Calculated properties

scalar-relativistic PBE0 predicts that the isolated neutral W–Pb diatomic system (energy: CM frame, scattering: classical, potential: repulsive part, state: lowest found) (remark: not checked against measurements) has a diffusion cross-section Q⁽¹⁾ at E = 100 eV of 6.01 Å², a diffusion cross-section Q⁽¹⁾ at E = 300 eV of 3.92 Å², a diffusion cross-section Q⁽¹⁾ at E = 1000 eV of 2.30 Å² and a diffusion cross-section Q⁽¹⁾ at E = 3000 eV of 1.34 Å².